reduced-density amorphous InGaZnO<sub>4</sub> (ρ = 5.53 g cm⁻³), In atom (bonded to 5 O; to 6 O without the defect; 2.56 Å from the defect) at an O vacancy (charge 0; the missing O was bonded to 3 In and 1 Ga; nearest metals In at 1.5 Å, Ga at 1.8 Å, In at 2.6 Å, In at 2.7 Å and Ga at 3.2 Å)
functional: HSE06 on r2SCAN geometries
remark: such values missed their lab check, which had only other elements; a learned potential made the glass; includes a lasting rearrangement of the glass
C_Q(¹¹⁵In): 196 MHz